Calculated properties

- ordered KCl0.5Br0.5(110) [#123], 13.1 Å film: HSE06@PBE calculated electronic band gap 5.73 eV
- CdMg2ZnSe4 [#111]: PBE atomic volume 26.7 Å^3/atom